Simulation summary

When AlAs<sub>4</sub>BGa<sub>2</sub> (#8) is calculated with r²SCAN+rVV10, the hole mass (harmonic mean over directions) is 0.173 m_e.
When ordered BaCaSnAs<sub>1.5</sub>P<sub>0.5</sub> (#8) is calculated with r²SCAN, the hole mass (harmonic mean over directions) is 0.326 m_e and the energy of mixing from BaCaSnAs2 and BaCaSnP2 in the Cmc21 structure is 6.709 meV/atom.
We ran PBEsol on BaCu<sub>2</sub>Sb<sub>2</sub>Se<sub>6</sub> (#2) (remark: doubtful) and found that its hole mass (harmonic mean over directions) is 0.958 m_e.
We ran PBEsol+D3(BJ) on ordered Cs<sub>0.5</sub>Rb<sub>0.5</sub>SrCl<sub>3</sub> (#65) (remark: doubtful) and found that its hole mass (harmonic mean over directions) is 1.666 m_e.
When a sheet of Pt<sub>2</sub>Se<sub>5</sub>TeZr (#8) (1 layer) is calculated with r²SCAN+D3(BJ), the hole mass (harmonic mean over directions) is 0.506 m_e.
When CsK3V4N8 (P-4m2) is calculated with PBEsol (remark: doubtful), the hole mass (harmonic mean over directions) is 0.258 m_e.
We ran TASK on a sheet of NiCl2 (P63mc) (3 layers) and found that its hole mass (harmonic mean over directions) is 0.921 m_e and its largest spin moment on one atom is 1.594 μB.
We ran rVV10 on a sheet of Ge2SnF8 (C2/m) (1 layer) and found that its hole mass (harmonic mean over directions) is 2.389 m_e.
We ran PBEsol+U on the silver zinc vanadium oxide AgZnVO<sub>4</sub> (#82) (remark: doubtful) and found that its hole mass (harmonic mean over directions) is 6.223 m_e.
We ran rVV10 on a sheet of S<sub>2</sub>Se<sub>4</sub>Zr<sub>3</sub> (#12) (2 layers) and found that its hole mass (harmonic mean over directions) is 0.195 m_e.
We ran LDA on a sheet of LiSnBr3 (Cmc21) (2 layers) and found that its hole mass (harmonic mean over directions) is 1.543 m_e.
We ran PBEsol on the rubidium lithium tin bromide RbLiSnBr<sub>6</sub> (#149) (remark: doubtful) and found that its hole mass (harmonic mean over directions) is 1.697 m_e.